Computed values

r2SCAN gives a Zn atom (bonded to 4 O; 3.96 Å from the defect) at an O vacancy holding one H (charge +1; as H on metal; the missing O was bonded to 2 Ga and 1 Zn; nearest metals Ga at 1.7 Å, Ga at 1.8 Å, Zn at 3.4 Å, Ga at 3.9 Å and In at 3.9 Å) in InGaZnO4 in a low-density amorphous state at 5.24 g/cm³ (remark: not checked against measurements; a learned potential made the glass; without the cell's charged background, about 0.2 eV higher per unit of positive charge; with the core hole its sign may differ) an initial-state zinc 1s core-electron binding energy minus its mean value in the film without defects of -0.06 eV and a defect-induced initial-state shift in the Zn 1s binding energy of the same atom of 0.05 eV.